Simulation summary

1. kesterite-type CZGS, nickel-for-germanium substitution (Ni<sub>Ge</sub>), on 1 of 5 sublattice sites: PBEsol+DMFT maximum dynamically screened moment of a d shell in the paramagnetic state 0.369 μB, largest instantaneous d-electron local moment 1.018 μB
2. Sc<sub>3</sub>FeC<sub>4</sub> (Immm), (100)-oriented surface, 5.0 Å slab: PBEsol+DMFT maximum dynamically screened moment of a d shell in the paramagnetic state 1.544 μB, largest instantaneous d-electron local moment 2.186 μB, quasi-particle mass in units of the bare band mass 2.150
3. Pt<sub>5</sub>Ni<sub>3</sub> (P4/mmm): PBEsol+DMFT maximum dynamically screened moment of a d shell in the paramagnetic state 0.350 μB, largest instantaneous d-electron local moment 1.068 μB
4. wurtzite gallium(III) nitride, cobalt-for-gallium substitution (Co<sub>Ga</sub>), on 1 of 18 sublattice sites: PBEsol+DMFT maximum dynamically screened moment of a d shell in the paramagnetic state 3.614 μB, largest instantaneous d-electron local moment 3.663 μB